First-principles data

* rhombohedral Ba4As2HBr (R-3m), +1.5% equibiaxial strain in (0001): r2SCAN lowest zone-center optical phonon frequency (negative if imaginary) 33.59 cm^-1, mean electronic dielectric constant ε∞ 5.840, directionally averaged long-wavelength refractive index 2.417
* tetragonal Na2SO4 (sodium sulphate) (I-42m): r2SCAN mass per unit volume 2.118 g/cm^3, nearest-neighbor distance averaged over all atoms 1.714 Å, lattice parameter along the a axis 5.398 Å, length of lattice vector c 7.642 Å, average of the 4 shortest interatomic distances from the S site 1.483 Å; vs experiment: Na2SO4 (thenardite, Fddd): density 2.7 g/cm³ (specific gravity)
* rhombohedral BaPt4O8 (R-3m): LDA mean atomic volume 15.3 Å³/atom
* B19 VPt, +1.5% [001] uniaxial strain: PET-OMAD-S (machine-learned potential) lowest zone-center optical phonon frequency (negative if imaginary) 94.17 cm^-1